First-principles data

When AlCoRu (space group F-43m) is calculated with PBEsol+DMFT, the largest local d moment surviving at long times in the paramagnet is 1.123 μB and the largest unscreened (instantaneous) d-shell local moment is 1.755 μB.